With r2SCAN+D3(BJ), we obtain for a 2D form of gallium(II) sulfide (GaS) a computed VBM–CBM gap of 2.8 eV.
With DFT (PBE), we obtain for Mg6SSe5 (Cm) a computed VBM–CBM gap of 2.6 eV.
With WC, we obtain for a 2D form of platinum diselenide (PtSe2) (parallel-stacked bilayer, Se on top of Pt) a VBM depth below vacuum of 5.1 eV.
With HSE06 hybrid DFT, we obtain for a sheet of WSe2 (two layers, turned 180°, Se over a hollow) a conduction band minimum below the vacuum level of 3.4 eV.
With SCAN, we obtain for TaWCN (Pmm2) a computed VBM–CBM gap of 0.0 eV.
Calculations on a 2D form of SnSiCS with PBE+D3(BJ) (remark: doubtful) yield a conduction band minimum below the vacuum level of 3.5 eV.
With PBE+D3, we obtain for a 2D form of InGaS2 (remark: doubtful: it includes the strain energy of another functional's geometry) an enthalpy of formation of -0.6 eV atom⁻¹.
Calculations on Ti2TaNbSi2Ge2 (Pmm2) (superlattice with a 2 + 2 repeat) with DFT (PBE) yield an average DOS within approximately ±0.4 eV of the Fermi level of 0.553 states/eV per atom.
With DFT (PBE), we obtain for CsSnClI2 (Pmmm) an effective mass of electrons of 0.80 m_0.
Calculations on sodium germanate (Na2GeO3) (Cmc2_1) with DFT (PBE) (remark: doubtful: it includes the strain energy of another functional's geometry) yield an enthalpy of formation of -1.7 eV atom⁻¹.
With DFT (PBEsol), we obtain for Pt2NiPdSi4 (Pm) (2 + 2 superlattice) (remark: doubtful: it includes the strain energy of another functional's geometry) an enthalpy of formation of -0.7 eV atom⁻¹.
With MACE-MPA-0+D3(BJ) (machine-learned potential), we obtain for zirconium(IV) chloride (ZrCl4) (P2/c) an enthalpy of formation of -2.0 eV atom⁻¹. As measured, it has a formation enthalpy of -980.5 kJ/mol (single crystal, 298 K).
Calculations on Ba2SnGeO6 (P4/mmm) (superlattice with a 2 + 2 repeat) with DFT (PBEsol) yield an enthalpy of formation of -2.3 eV atom⁻¹.
Calculations on a 2D form of Ce2TeI2 with PBE+D3(BJ) yield a workfunction of 3.8 eV.
With SevenNet-l3i5 (machine-learned potential), we obtain for Sr2MgZnF8 (P4/mmm) (1 + 1 superlattice) a mean atomic volume of 14 Å^3/atom.
With PBE+D3(BJ), we obtain for a 2D form of molybdenum diselenide (MoSe2) (bilayer, 180° twist, Se on top of Mo) a conduction band minimum below the vacuum level of 3.9 eV.
With DFT-LDA, we obtain for a sheet of ScSbTe3 (two layers, parallel, Te over Sb) an adhesion energy between the two layers of 0.280 J/m^2.
With DFT (PBEsol), we obtain for MnCrNi2As2 (Pmm2) (superlattice with a 1 + 1 repeat) an enthalpy of formation of -0.2 eV atom⁻¹.
With DFT (PBEsol), we obtain for BaAl2Ga2 (Cmm2) (superlattice with a 2 + 2 repeat) an enthalpy of formation of -0.4 eV atom⁻¹.
Calculations on Li2Mg2BiAs (P2_1/m) (superlattice with a 4 + 4 repeat) with DFT-LDA (remark: doubtful: it includes the strain energy of another functional's geometry) yield an enthalpy of formation of -0.6 eV atom⁻¹.
Calculations on a 2D form of titanium(IV) sulfide (TiS2) (180°-twisted bilayer, S-on-S stacking) with PBE+D3(BJ) yield a computed VBM–CBM gap of 0.0 eV.
With PET-OMAD-S+D3(BJ) (machine-learned potential), we obtain for a 2D form of In2SeS (untwisted bilayer, S facing a hollow of the other layer) an adhesion energy between the two layers of 0.464 J/m^2.
Calculations on a 2D form of BiSbSTe2 with PBE+D3(BJ) (remark: doubtful) yield a VBM depth below vacuum of 5.1 eV.
Calculations on iron diantimonide (FeSb2) (Pnnm) with PET-OMat-S (machine-learned potential) yield an enthalpy of formation of 0.0 eV atom⁻¹. As measured, FeSb2 (Pnnm) has a formation enthalpy of -15.1 kJ/mol (298 K).